Calculated properties

RbIO3 in Pmn21, (100) surface, 12.6 Å film by DFT-LDA → electron affinity (EA) 2.91 eV
CaRh2GaGe in I4mm, (100) surface, 8.3 Å film by GGA-PBEsol → electronic density of states near the Fermi level (within about 0.2 eV) 0.593 states/eV per atom
trigonal Ca$_2$MgO$_3$ in P$\bar{3}$m1, No. 164, sulfur substituting for oxygen (next to 3 Ca and 3 Mg), 1 in 12 by HSE → ΔE$_{sub}$ 3.23 eV
monoclinic InSbSe in Pm, No. 6 by rVV10 → calculated bandgap 0.64 eV
orthorhombic CaCoGa$_4$ in Cmcm, No. 63 by HSE12s → electronic density of states near the Fermi level (within about 0.4 eV) 0.379 states/eV per atom
monoclinic HfH$_2$Se$_2$(110) in C2/m, No. 12, 13.2 Å film by GGA-PBEsol → calculated bandgap 0.89 eV
orthorhombic disodium peroxide in Cmce, No. 64, neutral interstitial fluorine, 32-atom cell by r²SCAN → net magnetic moment of the simulation cell (spin only) 1 μB, largest single-site spin moment (m$_{max}$) 0.116 μB
cubic TiTaCr$_4$ in F$\bar{4}$3m, No. 216, scandium substituting for titanium, 1 in 4 by SevenNet-l3i5 (machine-learned potential) → ΔE$_{sub}$ 0.53 eV
cubic TiMn$_4$Sn in F$\bar{4}$3m, No. 216, neutral titanium-on-manganese antisite defect, 24-atom cell by r²SCAN (remark: doubtful) → electronic density of states near the Fermi level (within about 0.4 eV) 0.942 states/eV per atom, spin polarization near E$_F$ 27.13 %, net magnetic moment of the simulation cell (spin only) 14.2 μB, largest single-site spin moment (m$_{max}$) 1.740 μB
BaRh2In9 in P6/mmm, Ag substituting for Rh, 1 in 4 by HSE → ΔE$_{sub}$ 2.61 eV
triclinic SnGe$_2$C$_3$Si$_2$ in P1, No. 1 by r²SCAN → crystallographic density D$_x$ 5.165 g/cm^3, mean nearest-neighbour distance 2.010 Å, a-axis length 4.878 Å, b lattice parameter 4.891 Å, c lattice constant 5.836 Å, avg. distance from Ge to its 4 NNs 2.236 Å
hexagonal Mg$_3$Y$_3$Pt$_2$Al in P$\bar{6}$2m, No. 189 by GGA-PBEsol → lowest optical phonon frequency at Γ (imaginary shown as negative) 74.58 cm^-1
trigonal CdGa$_2$HfO$_6$(10$\bar{1}$0) in P$\bar{3}$m1, No. 164, 8.9 Å film by HSE → valence band maximum below the vacuum level 6.56 eV
SrCa2Ga2 in P4/mbm, K substituting for Sr, 1 in 6 by PET-OMAD-S (machine-learned potential) → ΔE$_{sub}$ 0.80 eV
rhombohedral In$_4$Al$_3$P$_6$As in R3m, No. 160, germanium substituting for indium (site 1 of 4), 1 in 12 by r²SCAN (remark: doubtful: the moment doesn't fit the electron count, so bands are partly filled on this k-mesh) → net magnetic moment of the simulation cell (spin only) 0.875 μB, largest single-site spin moment (m$_{max}$) 0.126 μB
orthorhombic Ba$_2$Ta$_2$O$_7$ in Cmcm, No. 63, neutral barium monovacancy (12-fold site), 44-atom cell by MGGAC → net magnetic moment of the simulation cell (spin only) 1.971 μB, largest single-site spin moment (m$_{max}$) 0.144 μB
trigonal AuInSb(11$\bar{2}$0) in P3m1, No. 156, 8.1 Å film by GGA-PBEsol → electronic density of states near the Fermi level (within about 0.2 eV) 0.505 states/eV per atom
MAX-phase Ti$_2$GaC, bromine substituting for carbon, 1 in 8 by r2SCAN+SOC → electronic density of states near the Fermi level (within about 0.4 eV) 0.425 states/eV per atom
α-TeVO$_4$(001), 6.0 Å film by HSE12 → calculated bandgap 3.92 eV
orthorhombic YPdGa(001) in Pnma, No. 62, 11.3 Å film by r2SCAN+SOC → electronic density of states near the Fermi level (within about 0.2 eV) 0.628 states/eV per atom
wolframite-type indium orthovanadate, cadmium substituting for vanadium, 1 in 4 by GGA-PBEsol (remark: doubtful: the cell isn't fully relaxed) → ΔE$_{sub}$ 10.00 eV
tetragonal V$_4$W$_3$(001) in I4/mmm, No. 139, 10.6 Å film by GGA-PBEsol → vacuum work function 4.33 eV
trigonal TlNiGaF$_6$(11$\bar{2}$0) in P312, No. 149, 5.2 Å film by HISS → total magnetic moment per atom 0.22 μ_B/atom
triclinic K$_8$CaSe$_9$ in P1, No. 1, close pair by N12 (remark: doubtful: it includes the strain energy of another functional's geometry) → defect–defect interaction energy (negative if attractive) 0.047 eV